Simulation summary

| Compound | Space group | Functional | Result |
|---|---|---|---|
| tetragonal La2ScAu3Ge4 | P-4m2, tetragonal | r²SCAN | electrons per atom (filled shells, La 5d) 2.1; band centre from the Fermi level (filled shells, La 5d) -2.92 eV; electrons per atom (filled shells, La 4f) 0.2; band centre from the Fermi level (filled shells, La 4f) -1.96 eV; electrons per atom (filled shells, Sc 3d) 1.8; band centre from the Fermi level (filled shells, Sc 3d) -2.08 eV |
| trigonal Sr3ZnSb2O9 | P-3m1, trigonal | r²SCAN | hole mass (in the ab plane) 1.4 m_e; hole mass (along c) 4.8 m_e |
| Fe2NiAl | P4/mmm | r²SCAN | interband ε2 (0.5 eV) 57; interband ε2 (0.75 eV) 55; interband ε2 (1 eV) 38; interband ε2 (1.25 eV) 35; interband ε2 (1.5 eV) 31; interband ε2 (2 eV) 16 |
| tetragonal BaLaMn2O5 | P4/mmm, tetragonal | r2SCAN+U | reflectance (450 nm) 15 %; reflectance (550 nm) 11 %; reflectance (633 nm) 9 %; reflectance (650 nm) 8 % |